Q: What does TASK on r2SCAN geometries give for crystalline GaAs (F-43m) containing 6.25 P_As impurities per hundred As sites (1.4×10²¹ cm⁻³) (periodic dopants in charge state q = 0, undoped lattice parameters from r2SCAN, w/o SOC) (remark: not checked against measurements)?
A: The dopant-induced VB edge shift (host-core reference) is -0.017 eV, the spectral weight retained by the valence band edge is 99 %, the percentage contribution of phosphorus to the valence band maximum (VBM) is 3.9 %, the conduction-band shift ΔE_c relative to the undoped crystal, aligned at the host cores is 0.019 eV, the spectral weight retained by the conduction band edge is 100 % and the proportion of the CBM wavefunction residing on P is 3.2 %.